Simulation summary

Within rMS-RPBEl, cubic Laves phase PuAl<sub>2</sub> (remark: not the ground state) is found to have a net moment of 1.86 μB per atom.